Simulation summary

crystal & space group & system & method & remark & result \\
\hline
ordered Sn$_{0.5}$Ge$_{0.5}$Se & Pmc2$_1$ & atomically thin sheet, thickness of 3 layers & LDA & doubtful & IP 5.01 eV \\
cotunnite (plumbous chloride) & Pnma & (100) facet, 11.3 Å slab & optB86b-vdW & doubtful: it includes the strain energy of another functional's geometry & surface energy per unit area 0.58 J/m2 \\